Calculated properties

(100)-oriented Rh$_2$In$_2$Sn surface (No. 127), slab thickness = 3.5 Å | DFT (PBEsol) | vacuum work function 4.2 eV
(110)-oriented Ta$_5$Mo$_4$Pt surface (No. 123), slab thickness = 6.8 Å | hybrid DFT (HSE06) | vacuum work function 4.8 eV